## WHfSi3C5 [P3m1]
RPA@r2SCAN results
formation enthalpy: 0.1 eV/atom

## C10H10Br2CdN6O2 [P-1]
LDA results
remark: doubtful: it includes the strain energy of another functional's geometry
formation enthalpy: -0.4 eV/atom